Relaxed structures from a DFT study of these cases:
- N on O's site with added F near the interface of amorphous SiO2 on amorphous InGaZnO4
- N on O's site near the interface of amorphous SiO2 on amorphous InGaZnO4

They can include metastable forms and reference structures, such as a clean host or a free molecule. Learned potentials proposed many of the starting structures, and made any amorphous part.

A periodic cell (FGa20In20NO149Si35Zn20, charge -2), relaxed in r2SCAN:
246
Lattice="11 0 0 0 11 0 0 0 26.3236" pbc="T T T"
O 4.789 10.322 0.035
Si 9.327 10.072 0.096
O 7.636 9.969 0.159
O 9.762 0.554 0.394
O 6.746 1.893 0.398
O 1.555 7.492 0.536
O 4.656 3.75 0.565
Zn 0.491 5.779 0.599
Zn 8.862 2.154 0.678
O 2.166 2.552 0.742
Ga 6.308 0.161 0.757
O 2.133 10.5 0.818
In 5.423 5.789 0.95
O 9.592 6.008 1.001
O 6.72 7.408 1.108
O 10.028 9.031 1.146
Zn 2.964 3.938 2.037
In 8.707 7.531 1.965
Ga 0.885 8.714 1.979
In 1.9 1.042 2.224
O 9.032 3.248 2.233
O 1.059 4.776 2.22
O 6.086 10.805 2.509
O 4.311 5.414 2.682
Zn 4.66 9.421 2.79
Ga 10.688 3.659 2.897
O 2.661 8.482 2.858
O 6.01 2.882 3.169
O 10.864 7.548 3.164
O 0.721 10.284 3.167
O 0.419 2.034 3.304
O 3.514 10.957 3.311
O 3.13 2.57 3.453
Zn 7.869 2.512 3.58
O 8.144 8.536 3.615
Zn 3.641 7.011 3.74
Ga 5.585 4.551 3.813
O 7.047 5.654 3.934
In 5.024 1.26 4.023
Zn 0.703 6.014 4.043
Zn 7.381 10.276 3.987
O 5.135 8.194 4.238
Ga 2.247 9.889 4.173
O 8.561 0.83 4.313
O 10.367 4.561 4.525
In 10.668 0.663 4.719
O 2.413 6.151 4.913
Zn 6.858 7.435 4.941
In 9.863 8.368 4.923
Ga 2.599 2.28 5.211
O 6.018 10.902 5.268
O 1.808 0.625 5.386
O 4.795 4.652 5.474
In 8.408 4.94 5.454
O 7.344 3.148 5.562
O 2.695 9.051 5.715
O 4.288 1.979 5.942
O 8.624 6.922 5.882
F 8.146 9.462 5.889
O 10.745 9.943 5.938
Zn 4.97 9.304 5.976
O 0.187 7.091 6.087
O 10.178 1.947 6.328
O 1.901 3.625 6.283
Ga 3.17 5.058 6.285
In 7.968 1.236 6.441
Zn 10.918 3.746 6.373
Ga 1.861 7.63 6.562
Ga 5.639 3.556 6.767
O 6.176 7.961 6.94
O 9.536 4.837 7.345
In 1.992 10.57 7.259
O 2.934 6.433 7.446
Ga 9.964 6.735 7.502
O 6.171 1.953 7.622
O 4.236 10.181 7.585
Ga 4.614 0.984 7.712
O 6.664 4.951 7.653
Ga 7.475 9.019 7.786
Zn 9.893 10.115 7.777
O 4.045 4.014 7.941
N 7.98 10.839 8.07
O 2.839 1.325 8.245
O 1.625 8.694 8.214
O 9.192 8.259 8.257
Zn 10.476 1.788 8.363
Zn 5.796 6.692 8.436
O 0.393 0.114 8.528
O 8.648 2.346 8.521
Ga 2.491 3.101 8.492
Ga 7.951 4.036 8.654
O 0.667 3.367 8.768
O 0.306 6.304 8.826
Ga 7.15 1.166 9.296
In 2.278 6.977 9.415
O 4.342 7.592 9.508
Ga 10.761 4.761 9.615
O 6.793 8.786 9.593
O 5.186 0.64 9.684
In 4.793 9.572 9.699
O 6.688 3.196 9.905
Zn 4.948 4.071 9.877
O 8.932 4.942 9.957
Zn 0.973 9.653 9.957
O 3.236 3.042 10.291
O 6.209 5.961 10.46
O 3.392 5.577 10.617
In 8.403 9.426 10.726
O 2.893 10.1 10.735
O 10.319 10.234 10.802
In 3.224 1.101 10.914
O 7.78 0.621 11.031
O 1.398 8.02 11.123
Ga 7.896 5.841 11.234
O 0.523 4.971 11.305
Ga 4.72 6.697 11.317
O 9.782 2.514 11.365
Zn 2.343 4.235 11.526
O 8.974 7.274 11.636
Ga 10.548 0.855 11.693
In 7.725 2.706 11.71
O 1.276 1.524 11.87
O 4.729 8.431 12.074
In 0.152 6.879 12.336
O 5.707 2.511 12.359
Zn 10.57 3.808 12.572
O 7.611 4.65 12.61
In 2.69 8.925 12.713
O 7.52 9.368 12.663
O 3.61 1.091 13.029
O 4.547 5.663 13.093
Zn 7.886 0.234 13.173
O 9.928 0.044 13.314
O 2.17 6.838 13.413
Si 5.116 1.505 13.524
O 2.413 4.128 13.463
Zn 8.508 7.919 13.518
Ga 5.765 9.174 13.488
O 5.934 0.094 13.595
O 10.236 5.47 13.629
O 10.401 8.379 13.662
O 1.364 10.167 13.764
In 1.851 1.929 13.904
O 8.19 2.059 13.901
In 5.957 4.175 13.892
Si 3.087 5.578 13.89
O 10.837 2.645 14.109
Si 10.809 9.891 14.082
O 6.686 7.792 14.445
O 4.079 9.206 14.504
O 5.122 2.472 14.797
Si 9.412 2.485 14.885
Si 9.736 5.388 15.16
O 8.661 6.596 15.429
O 9.038 3.967 15.467
O 6.323 5.305 15.517
O 3.381 5.617 15.49
Si 7.014 6.714 15.624
O 10.32 10.014 15.642
O 2.132 1.972 15.888
O 0.015 5.577 16.125
Si 4.055 9.678 16.062
O 9.645 1.515 16.161
O 5.356 10.61 16.272
O 2.731 10.477 16.52
O 7.875 10.684 16.571
Si 9.467 10.976 16.61
Si 3.58 5.096 17.006
Si 2.476 0.992 17.084
O 4.409 3.734 17.06
O 6.667 7.353 17.073
O 4.241 8.445 17.083
Si 6.489 0.167 17.254
O 6.326 1.773 17.407
O 2.088 4.904 17.646
Si 0.565 5.442 17.619
Si 4.965 2.508 17.919
Si 5.26 7.474 17.867
O 3.786 1.405 17.97
O 4.428 6.099 17.969
O 9.976 10.731 18.124
O 1.275 0.988 18.172
O 0.529 6.941 18.256
O 10.592 4.487 18.505
O 6.377 10.54 18.751
Si 10.945 0.684 18.997
O 10.075 2.016 19.305
O 5.707 8.055 19.327
O 5.331 3.058 19.412
O 2.558 8.057 19.587
Si 1.107 7.339 19.695
Si 10.346 3.524 19.777
Si 5.811 9.582 19.904
O 4.28 9.921 20.338
O 3.116 4.016 20.446
O 0.339 10.987 20.395
O 0.116 8.362 20.464
O 1.286 5.996 20.567
O 0.658 3.476 20.715
Si 4.697 3.821 20.665
O 9.111 4.056 20.703
O 5.289 5.321 20.867
Si 3.291 8.761 20.857
Si 1.762 4.561 21.108
Si 0.582 9.684 21.296
O 6.67 9.744 21.256
O 4.031 7.6 21.723
O 2.135 9.486 21.723
O 4.949 2.975 22.02
Si 5.024 6.371 22.068
Si 8.814 3.926 22.29
O 6.481 6.946 22.411
O 7.527 2.993 22.541
O 1.923 4.736 22.698
O 10.777 9.833 22.664
O 8.897 8.021 22.822
Si 6.712 10.328 22.786
O 6.036 0.797 22.876
Si 6.088 2.397 23.006
O 10.142 3.388 23.032
O 8.534 5.387 22.986
O 8.294 10.581 23.085
Si 7.857 6.858 23.214
O 4.386 5.542 23.331
Si 9.409 9.463 23.396
O 6.07 9.317 23.844
Si 2.924 5.081 23.91
O 5.76 2.861 24.52
Si 10.579 3.432 24.603
O 2.385 6.386 24.717
O 0.762 2.355 24.825
O 2.972 3.724 24.798
O 7.601 6.905 24.816
O 9.697 9.418 24.972
O 3.026 0.958 25.131
O 2.847 9.11 25.105
O 10.925 4.934 25.157
O 9.164 3.165 25.381
Si 2.266 2.391 25.456
In 8.718 5.266 25.665
Si 2.762 7.599 25.741
In 6.206 8.446 25.673
Si 3.182 10.509 25.917
Si 5.956 3.202 26.095
O 4.314 7.286 26.216
O 6.884 4.544 26.284

A periodic cell (FGa20In20NO149Si35Zn20, charge -2), relaxed in r2SCAN:
246
Lattice="11 0 0 0 11 0 0 0 26.3236" pbc="T T T"
O 6.866 4.58 0.002
O 4.772 10.333 0.024
O 7.618 9.991 0.146
Si 9.309 10.099 0.085
O 9.737 0.587 0.357
O 6.728 1.921 0.387
O 1.553 7.51 0.531
O 4.637 3.789 0.583
Zn 0.48 5.803 0.599
Ga 6.287 0.191 0.732
Zn 8.857 2.184 0.678
O 2.187 2.537 0.746
O 2.132 10.477 0.826
In 5.409 5.82 1.012
O 9.585 6.077 0.998
O 6.708 7.45 1.139
O 10.001 9.082 1.165
In 8.691 7.597 1.965
Ga 0.929 8.733 1.965
Zn 2.987 3.914 2.06
In 1.921 1.032 2.235
O 9.031 3.353 2.178
O 1.081 4.786 2.204
O 6.069 10.796 2.476
O 4.311 5.421 2.743
Zn 4.628 9.412 2.726
Ga 10.691 3.678 2.881
O 2.694 8.465 2.867
O 6.001 2.835 3.122
O 10.902 7.529 3.123
O 0.37 2.021 3.207
O 0.734 10.255 3.171
O 3.527 10.941 3.344
O 3.085 2.522 3.468
Zn 7.876 2.597 3.521
O 8.141 8.567 3.686
Ga 5.571 4.482 3.834
Zn 7.468 10.342 3.83
Zn 0.801 5.989 3.949
Zn 3.701 7.045 3.865
O 6.974 5.649 4.023
In 5.066 1.221 4.058
O 8.572 0.905 4.172
O 5.155 8.298 4.242
Ga 2.258 9.874 4.196
O 10.405 4.608 4.505
In 10.636 0.69 4.655
In 9.916 8.286 4.86
O 2.417 6.159 4.967
Zn 6.814 7.442 4.965
Ga 2.593 2.192 5.239
O 6.261 10.911 5.258
O 1.686 0.546 5.394
O 4.648 4.118 5.368
O 7.407 3.187 5.508
In 8.448 4.993 5.484
O 2.614 9.008 5.745
O 10.168 10.034 5.827
O 4.152 1.54 5.944
O 8.597 7 5.898
Zn 5.101 9.407 5.969
O 0.147 7.166 6.146
O 10.192 2.021 6.247
In 7.986 1.25 6.345
O 1.975 3.546 6.343
Zn 10.998 3.804 6.349
Ga 3.285 5.066 6.319
F 4.661 6.454 6.338
Ga 1.871 7.53 6.589
Ga 5.746 3.6 6.784
O 6.359 8.159 6.906
O 9.596 4.884 7.344
In 2.126 10.562 7.288
O 6.191 1.964 7.526
O 6.767 4.981 7.589
O 2.409 6.085 7.586
Ga 9.974 6.79 7.579
O 4.28 10.153 7.593
Ga 4.653 0.975 7.755
Zn 9.896 10.159 7.79
O 4.167 4.037 7.948
Ga 7.5 9.057 7.985
N 7.996 10.86 7.961
Zn 5.631 6.684 8.098
O 1.675 8.691 8.228
Zn 10.554 1.828 8.254
O 9.208 8.321 8.313
O 0.439 0.123 8.419
O 2.887 1.351 8.371
Ga 2.54 3.177 8.447
O 8.71 2.335 8.465
Ga 8.02 4.024 8.632
O 0.704 3.411 8.786
O 0.14 6.444 9.037
Ga 7.219 1.152 9.263
O 4.383 7.544 9.375
In 2.217 7.002 9.463
O 5.262 0.621 9.642
Ga 10.764 4.779 9.645
O 6.829 8.85 9.727
In 4.805 9.537 9.74
O 6.762 3.127 9.847
Zn 5.056 4.051 9.911
Zn 0.997 9.678 9.93
O 8.92 4.923 9.976
O 3.305 3.14 10.284
O 6.148 5.812 10.521
O 3.257 5.723 10.738
O 2.922 10.127 10.702
O 10.345 10.289 10.729
In 3.208 1.153 10.817
In 8.471 9.404 10.854
O 7.831 0.604 11.014
Ga 7.866 5.815 11.243
O 1.38 8.097 11.169
O 0.514 4.967 11.341
Ga 4.717 6.69 11.29
O 9.786 2.542 11.365
Zn 2.343 4.243 11.541
Ga 10.553 0.888 11.658
In 7.738 2.69 11.701
O 8.928 7.262 11.67
O 1.283 1.56 11.82
O 4.742 8.441 12.022
O 5.716 2.525 12.314
In 0.174 6.879 12.344
Zn 10.551 3.823 12.596
O 7.642 4.622 12.633
In 2.692 8.946 12.712
O 7.565 9.374 12.768
O 3.602 1.113 12.951
O 4.55 5.67 13.116
Zn 7.887 0.25 13.217
O 9.94 0.053 13.267
O 2.169 6.86 13.439
O 5.913 0.099 13.539
Si 5.102 1.513 13.465
O 2.409 4.14 13.481
Ga 5.771 9.168 13.475
O 10.236 5.491 13.646
Zn 8.519 7.871 13.581
O 10.412 8.399 13.64
O 1.371 10.207 13.762
In 1.86 1.93 13.87
O 8.192 2.056 13.923
In 5.951 4.179 13.879
Si 3.087 5.592 13.899
O 10.839 2.642 14.112
Si 10.814 9.913 14.059
O 6.628 7.752 14.443
O 4.081 9.212 14.48
O 5.103 2.467 14.749
Si 9.419 2.491 14.897
Si 9.73 5.399 15.169
O 8.64 6.607 15.414
O 9.046 3.974 15.478
O 6.332 5.266 15.536
O 3.374 5.637 15.504
Si 6.984 6.694 15.627
O 10.304 10.034 15.614
O 2.135 1.958 15.859
Si 4.058 9.676 16.044
O 10.998 5.602 16.144
O 9.65 1.527 16.178
O 5.361 10.608 16.251
O 2.734 10.469 16.508
O 7.873 10.695 16.573
Si 9.465 10.983 16.607
Si 3.568 5.104 17.012
Si 2.474 0.988 17.062
O 4.392 3.738 17.056
O 6.659 7.336 17.08
O 4.245 8.441 17.063
Si 6.48 0.176 17.244
O 6.314 1.782 17.392
Si 0.553 5.448 17.632
O 2.076 4.909 17.654
Si 4.952 2.513 17.91
Si 5.252 7.475 17.869
O 3.78 1.403 17.955
O 4.414 6.104 17.984
O 9.981 10.723 18.117
O 1.272 0.989 18.151
O 0.512 6.943 18.275
O 10.585 4.485 18.512
O 6.355 10.555 18.744
Si 10.95 0.679 18.986
O 10.079 2.009 19.306
O 5.696 8.072 19.326
O 5.317 3.057 19.407
O 2.543 8.063 19.595
Si 1.094 7.34 19.711
Si 10.342 3.517 19.781
Si 5.793 9.6 19.902
O 4.261 9.93 20.34
O 0.353 10.982 20.382
O 3.112 4.021 20.457
O 0.104 8.361 20.484
O 1.279 5.998 20.58
O 0.654 3.473 20.72
Si 4.694 3.823 20.665
O 9.106 4.047 20.707
O 5.29 5.322 20.865
Si 3.28 8.765 20.863
Si 1.755 4.561 21.117
Si 0.576 9.688 21.302
O 6.648 9.78 21.258
O 4.025 7.601 21.721
O 2.126 9.483 21.738
O 4.95 2.978 22.019
Si 5.019 6.373 22.065
Si 8.809 3.936 22.295
O 6.472 6.955 22.413
O 7.525 2.999 22.554
O 1.913 4.736 22.708
O 10.761 9.855 22.662
O 8.887 8.031 22.828
Si 6.695 10.345 22.796
O 6.027 0.816 22.924
Si 6.083 2.419 23.023
O 10.143 3.408 23.037
O 8.525 5.399 22.98
O 8.279 10.59 23.093
Si 7.848 6.866 23.217
O 4.38 5.541 23.326
Si 9.398 9.475 23.398
O 6.054 9.321 23.842
Si 2.925 5.072 23.913
O 5.75 2.918 24.527
Si 10.564 3.455 24.611
O 2.392 6.373 24.734
O 0.74 2.374 24.848
O 2.97 3.71 24.794
O 7.586 6.914 24.821
O 9.69 9.424 24.974
O 2.99 0.946 25.121
O 2.842 9.104 25.093
O 10.911 4.954 25.172
O 9.137 3.196 25.372
Si 2.252 2.389 25.46
In 8.701 5.285 25.693
Si 2.766 7.599 25.74
In 6.197 8.454 25.673
Si 3.166 10.503 25.907
Si 5.937 3.243 26.11
O 4.315 7.3 26.231

A periodic cell (FGa20In20NO149Si35Zn20, charge +2), relaxed in r2SCAN:
246
Lattice="11 0 0 0 11 0 0 0 26.3236" pbc="T T T"
O 6.87 4.532 0.063
Si 9.352 10.055 0.14
O 7.678 10.079 0.232
O 4.587 10.322 0.25
O 6.736 1.893 0.382
Zn 8.8 2.057 0.365
Zn 0.581 5.768 0.474
O 9.95 0.522 0.56
O 1.648 7.446 0.559
Ga 6.205 0.157 0.677
O 1.98 2.43 0.677
O 4.631 3.69 0.653
O 1.829 10.318 0.68
In 5.47 5.838 0.993
O 6.886 7.387 1.077
O 10.039 8.975 1.136
O 9.68 5.878 1.154
In 0.884 0.918 1.624
Zn 2.974 3.812 1.888
Ga 0.914 8.702 1.899
O 9.238 3.072 1.957
O 1.193 4.776 2.08
In 8.797 7.48 2.076
O 6.02 10.994 2.466
Zn 4.444 9.634 2.598
Ga 10.677 3.915 2.703
O 4.383 5.576 2.708
O 2.565 8.684 2.865
O 3.34 0.211 3.081
O 0.509 10.453 3.125
Zn 7.945 2.501 3.166
O 10.838 7.647 3.187
O 0.525 2.272 3.373
O 3.439 3 3.638
O 6.202 3.018 3.561
Zn 3.633 7.197 3.66
O 8.125 8.645 3.668
In 4.864 1.418 3.754
Ga 5.54 4.712 3.898
Zn 7.238 10.344 3.873
O 7.064 5.779 4.015
O 5.1 8.447 4.117
Ga 2.152 10.226 4.085
O 8.441 0.971 4.23
Zn 0.651 6.146 4.165
O 10.233 4.778 4.274
Ga 1.99 2.546 4.628
In 10.516 0.772 4.655
O 2.399 6.403 4.879
Zn 6.766 7.578 4.914
In 9.831 8.521 4.932
O 5.826 0.122 5.13
O 1.819 0.842 5.336
In 8.501 5.09 5.421
O 4.798 4.89 5.554
O 2.641 9.313 5.63
O 1.696 3.84 5.9
Zn 4.795 9.464 5.899
O 10.759 10.105 5.864
O 8.588 7.108 5.997
F 8.063 9.89 6.012
O 0.159 7.263 6.093
In 7.306 1.285 6.205
Ga 3.036 5.159 6.202
O 10.234 2.087 6.311
O 7.465 3.505 6.376
Ga 1.875 7.825 6.468
Zn 0.011 3.79 6.842
O 6.095 8.168 6.839
O 5.394 2.107 6.914
Ga 5.558 3.952 6.985
N 9.265 1.434 7.204
In 1.966 10.751 7.24
O 9.559 5.002 7.381
O 2.853 6.578 7.391
Ga 9.902 7.035 7.508
O 4.144 10.219 7.659
Zn 9.944 10.483 7.652
O 3.801 4.221 7.767
Ga 7.357 9.182 7.794
O 7.042 0.081 8.019
Ga 4.588 0.944 8.007
O 6.51 5.159 8.034
Zn 5.533 6.792 8.181
O 9.148 8.71 8.193
O 1.601 8.824 8.156
Ga 8.04 3.977 8.335
O 2.827 1.474 8.377
O 9.197 2.247 8.358
O 0.454 0.214 8.623
Ga 2.613 3.279 8.7
O 0.769 3.623 8.785
O 0.093 6.592 8.916
In 2.2 7.115 9.359
Zn 10.921 1.878 9.492
O 4.372 7.528 9.494
Ga 6.924 0.967 9.615
O 6.88 2.856 9.613
Ga 10.658 4.98 9.599
O 6.788 8.931 9.614
O 5.055 0.668 9.841
O 8.835 4.759 9.913
In 4.743 9.496 9.862
Zn 0.889 9.675 9.934
O 3.408 3.158 10.422
Zn 5.298 3.764 10.453
In 3.053 1.104 10.844
O 6.031 5.585 10.759
O 3.051 5.82 10.754
O 2.91 10.066 10.787
O 10.216 10.181 10.799
In 8.398 9.237 10.896
O 7.76 0.49 11.142
O 1.318 8.086 11.135
O 1.071 1.486 11.208
Ga 7.824 5.683 11.217
O 9.789 2.375 11.315
O 0.426 4.958 11.284
Ga 4.607 6.616 11.324
Zn 2.289 4.309 11.564
O 8.807 7.175 11.622
In 7.805 2.576 11.789
Ga 10.527 0.686 11.85
O 4.729 8.379 12.039
O 5.677 2.547 12.16
In 0.221 6.847 12.383
Zn 10.532 3.766 12.532
O 7.691 4.493 12.639
In 2.675 8.918 12.717
O 7.496 9.323 12.842
O 3.401 1.31 12.951
O 4.497 5.63 13.123
Si 4.993 1.562 13.343
O 5.76 0.137 13.388
Zn 7.788 0.151 13.415
O 9.864 10.933 13.399
O 2.314 4.227 13.521
O 2.167 6.896 13.489
Ga 5.73 9.064 13.516
O 10.269 5.415 13.614
Zn 8.467 7.759 13.588
O 10.341 8.296 13.633
O 1.304 10.114 13.704
O 8.264 1.984 13.924
In 5.974 4.241 13.911
O 10.945 2.478 13.951
Si 3.077 5.641 13.974
Si 10.791 9.776 14.128
In 2.057 2.261 14.271
O 6.611 7.588 14.423
O 4.109 9.193 14.509
O 4.981 2.549 14.604
Si 9.555 2.379 14.866
Si 9.815 5.344 15.166
O 9.237 3.864 15.447
O 8.671 6.502 15.406
O 3.427 5.623 15.544
O 6.394 5.17 15.624
Si 7.026 6.616 15.675
O 10.335 9.854 15.687
O 9.85 1.398 16.101
O 0.095 5.63 16.096
Si 4.138 9.704 16.071
O 2.043 2.078 16.224
O 5.467 10.614 16.218
O 2.833 10.568 16.449
O 7.942 10.738 16.562
Si 9.551 10.898 16.641
O 4.403 3.715 17.087
Si 3.615 5.109 17.078
O 6.707 7.332 17.081
O 4.312 8.488 17.11
Si 6.549 0.193 17.266
Si 2.543 0.962 17.257
O 6.359 1.802 17.391
Si 0.593 5.5 17.623
O 2.116 4.961 17.685
Si 5.315 7.496 17.905
Si 5.021 2.531 17.978
O 4.487 6.117 18.002
O 3.886 1.38 18.069
O 10.04 10.667 18.151
O 0.529 6.982 18.278
O 1.419 0.737 18.379
O 10.597 4.516 18.432
O 6.427 10.561 18.756
Si 10.976 0.625 19.06
O 10.169 2.018 19.151
O 5.394 3.128 19.442
O 5.784 8.08 19.351
O 2.568 8.067 19.601
Si 10.379 3.515 19.678
Si 1.106 7.37 19.725
Si 5.847 9.613 19.924
O 4.305 9.935 20.308
O 3.155 4.119 20.436
O 0.189 0.032 20.537
O 0.132 8.404 20.499
O 0.684 3.494 20.631
O 9.091 3.973 20.564
O 1.265 6.031 20.609
Si 4.728 3.891 20.684
O 5.361 5.372 20.92
Si 3.303 8.797 20.853
Si 1.762 4.582 21.087
O 6.658 9.785 21.312
Si 0.592 9.711 21.352
O 4.027 7.637 21.747
O 2.166 9.565 21.705
O 4.919 3.018 22.036
Si 8.795 3.962 22.146
Si 5.018 6.415 22.107
O 7.507 3.069 22.518
O 6.424 7.039 22.571
O 1.904 4.675 22.701
O 8.556 5.464 22.724
O 8.869 8.098 22.84
O 10.858 9.796 22.772
Si 6.754 10.409 22.818
O 6.059 0.864 22.921
O 10.136 3.452 22.903
Si 6.084 2.465 22.998
O 8.348 10.666 23.068
Si 7.9 6.86 23.161
O 4.361 5.535 23.336
Si 9.427 9.518 23.397
Si 2.925 5.009 23.893
O 6.142 9.477 23.987
O 5.754 2.935 24.53
Si 10.534 3.463 24.462
O 0.679 2.345 24.732
O 2.961 3.639 24.797
O 2.399 6.263 24.801
O 7.735 6.815 24.797
O 9.668 9.501 24.994
O 2.9 0.862 25.121
O 10.858 4.933 25.121
O 2.88 9.024 25.069
O 9.095 3.169 25.211
Si 2.178 2.326 25.371
In 6.385 8.345 25.616
Si 2.835 7.528 25.728
In 8.738 5.24 25.779
Si 3.047 10.424 25.91
Si 5.918 3.22 26.104
O 4.412 7.271 26.182

A periodic cell (FGa20In20NO149Si35Zn20, charge -1, net moment 1 μB), relaxed in r2SCAN:
246
Lattice="11 0 0 0 11 0 0 0 26.3236" pbc="T T T"
O 7.633 10.049 0.103
O 4.727 10.161 0.138
O 5.49 1.817 0.339
O 4.376 4.2 0.346
O 6.82 4.327 0.35
Zn 9.474 2.034 0.549
Zn 0.433 5.817 0.533
O 1.55 7.481 0.551
O 2.158 2.477 0.673
Ga 6.283 0.26 0.778
O 2.104 10.359 0.86
In 5.454 5.895 1.028
O 9.547 6.072 1.011
O 6.692 7.543 1.183
O 9.989 9.126 1.201
F 7.808 1.287 1.411
Zn 3.058 3.948 1.897
In 8.677 7.636 1.924
Ga 0.969 8.814 1.87
O 9.367 3.32 1.97
In 2.03 1.031 2.19
O 1.201 4.837 2.16
O 6.046 10.737 2.538
Zn 4.62 9.394 2.666
O 4.407 5.454 2.786
Ga 10.88 3.705 2.869
O 2.764 8.486 2.868
Zn 7.976 2.516 3.028
O 0 7.567 3.082
O 6.12 2.904 3.22
O 0.763 10.3 3.162
O 0.593 2.085 3.329
O 3.242 2.593 3.381
O 3.547 10.976 3.38
O 8.193 8.615 3.688
Zn 0.921 6.035 3.832
Zn 3.75 7.039 3.811
Zn 7.529 10.409 3.806
Ga 5.668 4.555 3.864
O 7.11 5.708 3.912
In 5.135 1.238 4.007
O 8.61 1.018 4.155
Ga 2.277 9.88 4.167
O 5.183 8.293 4.323
O 10.476 4.642 4.465
In 10.679 0.709 4.62
In 9.998 8.253 4.787
Zn 6.895 7.476 4.888
O 2.457 6.216 4.979
Ga 2.592 2.23 5.102
In 8.52 5.002 5.346
O 6.356 10.96 5.331
O 1.734 0.601 5.412
O 4.831 4.649 5.511
O 7.319 3.347 5.696
O 2.595 9.073 5.742
O 10.249 10.011 5.742
O 4.245 1.83 5.87
O 8.646 7.016 5.877
Zn 5.158 9.4 5.98
O 10.174 2.007 6.245
O 1.933 3.598 6.204
O 0.217 7.16 6.15
In 7.994 1.413 6.268
Zn 10.971 3.787 6.305
Ga 3.191 5.011 6.298
Ga 1.939 7.57 6.555
Ga 5.735 3.656 6.823
O 6.268 8.002 6.994
O 9.545 4.864 7.3
In 2.052 10.559 7.276
O 3.004 6.397 7.487
Ga 10.005 6.738 7.512
O 4.295 10.192 7.536
Ga 4.574 1.021 7.647
O 6.154 1.958 7.575
Zn 9.909 10.028 7.628
O 6.635 5.017 7.811
N 7.872 10.79 7.811
O 4.056 3.965 7.941
Ga 7.495 8.901 8.011
O 1.669 8.696 8.25
O 2.816 1.305 8.274
Zn 10.489 1.798 8.258
O 9.243 8.274 8.29
O 0.309 0.069 8.401
O 8.624 2.305 8.406
Zn 5.693 6.653 8.415
Ga 2.508 3.087 8.534
Ga 8.006 4.041 8.646
O 0.676 3.357 8.754
O 0.339 6.296 8.836
Ga 7.049 1.25 9.214
In 2.311 6.989 9.442
O 4.394 7.618 9.524
O 5.15 0.669 9.643
Ga 10.807 4.758 9.639
In 4.803 9.605 9.727
O 6.851 8.871 9.752
O 6.735 3.162 9.898
Zn 5.002 4.083 9.912
O 8.974 4.938 9.953
Zn 0.97 9.627 9.955
O 3.267 3.06 10.316
O 6.211 5.915 10.541
O 3.408 5.607 10.651
O 2.903 10.111 10.745
O 7.767 0.576 10.814
O 10.365 10.267 10.819
In 3.235 1.116 10.953
In 8.43 9.495 10.958
O 1.414 8.017 11.147
O 0.539 4.95 11.335
Ga 7.916 5.784 11.27
O 9.77 2.47 11.392
Ga 4.752 6.694 11.382
Zn 2.373 4.25 11.566
In 7.719 2.551 11.732
O 8.94 7.258 11.699
Ga 10.602 0.858 11.755
O 1.306 1.566 11.91
O 4.766 8.446 12.099
O 5.711 2.45 12.349
In 0.19 6.866 12.375
Zn 10.513 3.806 12.578
O 7.667 4.534 12.603
In 2.713 8.925 12.744
O 7.603 9.415 12.882
O 3.608 1.066 13.066
O 4.587 5.653 13.126
O 9.951 0.026 13.351
O 2.21 6.829 13.426
Si 5.114 1.485 13.545
O 2.454 4.128 13.502
O 5.935 0.08 13.647
O 10.227 5.468 13.637
Zn 8.536 7.838 13.609
Ga 5.772 9.146 13.562
Zn 7.925 0.171 13.665
O 10.432 8.363 13.682
O 1.385 10.156 13.786
In 6.009 4.154 13.905
Si 3.129 5.579 13.933
In 1.882 1.973 13.961
O 8.21 2.043 13.998
O 10.848 2.653 14.117
Si 10.839 9.87 14.119
O 6.652 7.714 14.462
O 4.086 9.175 14.543
O 5.128 2.48 14.794
Si 9.46 2.496 14.951
Si 9.767 5.393 15.182
O 8.674 6.597 15.436
O 9.077 3.974 15.517
O 3.424 5.638 15.526
O 6.376 5.242 15.557
Si 7.016 6.673 15.665
O 10.316 9.993 15.668
O 2.072 1.929 15.951
O 0.067 5.595 16.105
Si 4.063 9.652 16.106
O 9.716 1.506 16.203
O 5.364 10.593 16.287
O 2.733 10.444 16.544
O 7.876 10.733 16.522
Si 9.484 10.969 16.646
Si 3.603 5.1 17.044
Si 2.453 0.944 17.138
O 4.393 3.715 17.069
O 6.689 7.328 17.106
O 4.274 8.428 17.128
Si 6.489 0.168 17.271
O 6.307 1.769 17.421
Si 0.576 5.441 17.619
O 2.106 4.924 17.665
Si 4.943 2.497 17.946
Si 5.293 7.464 17.925
O 3.773 1.384 17.991
O 4.467 6.082 18.011
O 1.273 0.879 18.246
O 9.942 10.694 18.162
O 0.496 6.932 18.256
O 10.596 4.453 18.449
O 6.399 10.522 18.756
Si 10.913 0.642 19.052
O 10.063 1.999 19.278
O 5.299 3.048 19.432
O 5.747 8.062 19.373
O 2.519 8.058 19.569
Si 10.338 3.511 19.737
Si 1.078 7.325 19.697
Si 5.802 9.603 19.938
O 4.249 9.906 20.312
O 3.104 3.998 20.53
O 0.079 8.336 20.463
O 0.226 10.966 20.478
O 9.102 4.065 20.641
O 1.276 5.978 20.554
O 0.648 3.457 20.673
Si 4.689 3.801 20.706
Si 3.251 8.756 20.844
O 5.283 5.303 20.88
Si 1.724 4.546 21.132
Si 0.526 9.638 21.334
O 6.612 9.863 21.303
O 3.973 7.579 21.701
O 2.097 9.484 21.711
O 4.969 2.93 22.035
Si 4.953 6.348 22.075
Si 8.787 3.9 22.223
O 7.562 2.883 22.434
O 6.372 6.938 22.501
O 1.806 4.738 22.73
O 10.731 9.683 22.716
O 8.784 7.897 22.837
O 8.403 5.303 22.942
Si 6.686 10.356 22.868
O 10.143 3.422 22.961
O 6.06 0.836 23.116
Si 6.128 2.444 23.051
O 8.283 10.489 23.162
O 4.285 5.489 23.295
Si 7.752 6.745 23.281
Si 9.346 9.305 23.417
Si 2.877 4.959 23.916
O 5.993 9.307 23.854
O 5.9 3.176 24.483
Si 10.523 3.44 24.537
O 2.969 3.497 24.633
O 0.681 2.339 24.802
O 2.379 6.194 24.862
O 7.483 6.727 24.892
O 9.594 9.11 24.992
O 2.899 0.784 25.117
O 2.792 9.001 25.078
O 10.823 4.905 25.191
O 9.094 3.093 25.288
Si 2.201 2.256 25.383
In 6.164 8.505 25.694
In 8.578 5.09 25.842
Si 2.766 7.506 25.755
Si 3.154 10.368 25.923
Si 5.636 3.297 26.096
O 4.317 7.3 26.242
O 10.068 0.415 26.277
Si 9.332 10.025 26.314
